Simulation summary

We ran G0W0 from r2SCAN on BaPdO2 (Pnma) and found that its calculated excess of the least direct gap over the band gap by G0W0, before the exciton is 0.03 eV.
When M-yttrium orthoniobate is calculated with G0W0 from r2SCAN, the calculated excess of the least direct gap over the band gap by G0W0, before the exciton is 0.13 eV.
When tetragonal Ba2O6Sc2Sr (I4/mmm) is calculated with G0W0 from r2SCAN, the calculated excess of the least direct gap over the band gap by G0W0, before the exciton is 0.00 eV.
We ran G0W0 from r2SCAN on triclinic Be5O24Si6Zn7 (P1) and found that its calculated excess of the least direct gap over the band gap by G0W0, before the exciton is 0.04 eV.
We ran G0W0 from r2SCAN on LiInSe2 (R-3m) and found that its calculated excess of the least direct gap over the band gap by G0W0, before the exciton is 0.28 eV.
We ran G0W0 from r2SCAN on akimotoite (magnesium metasilicate) (R-3) and found that its calculated excess of the least direct gap over the band gap by G0W0, before the exciton is 0.11 eV.
We ran G0W0 from r2SCAN on Cs3Sb2Br9 (P-3m1) and found that its calculated excess of the least direct gap over the band gap by G0W0, before the exciton is 0.05 eV.
When pyrochlore cadmium pyroantimonate is calculated with G0W0 from r2SCAN, the calculated excess of the least direct gap over the band gap by G0W0, before the exciton is 0.14 eV.
We ran G0W0 from r2SCAN on monoclinic BC2LiO6 (C2) and found that its calculated excess of the least direct gap over the band gap by G0W0, before the exciton is 0.48 eV.
When Li2GeS3 (Cmc21) is calculated with G0W0 from r2SCAN, the calculated excess of the least direct gap over the band gap by G0W0, before the exciton is 0.27 eV.
We ran G0W0 from r2SCAN on monoclinic C16H8N4Se (P21) and found that its calculated excess of the least direct gap over the band gap by G0W0, before the exciton is 0.02 eV.
We ran G0W0 from r2SCAN on monoclinic B3N8P3 (Cc) and found that its calculated excess of the least direct gap over the band gap by G0W0, before the exciton is 0.10 eV.
When monoclinic FNbO3Sn (Cc) is calculated with G0W0 from r2SCAN, the calculated excess of the least direct gap over the band gap by G0W0, before the exciton is 0.00 eV.
We ran G0W0 from r2SCAN on tetragonal BaTiO3 (P4mm) and found that its calculated excess of the least direct gap over the band gap by G0W0, before the exciton is 0.49 eV.
When TlBaF5 (P212121) is calculated with G0W0 from r2SCAN, the calculated excess of the least direct gap over the band gap by G0W0, before the exciton is 0.00 eV.
We ran G0W0 from r2SCAN on δ-aluminum oxide hydroxide (Pmn21) and found that its calculated excess of the least direct gap over the band gap by G0W0, before the exciton is 0.01 eV.